DFT results

| Compound | System | Method | Remark | +5/+4 trap level above the valence band edge of amorphous In2O3 [eV] |
|---|---|---|---|---|
| V_O plus 2 N replacing 2 neighboring O, near the a-HfO2/a-In2O3 heterointerface | depth in a-In2O3 = 0.6 Å, relative to interface 1 | HSE06 hybrid DFT | one site in one model; one charge is only metastable; the glass itself may hold the carrier; a nearby site is lower; a lower state of another sort isn't counted; includes a wider rearrangement of the stack; an unsure charge correction; this method missed its lab check | 2.84 |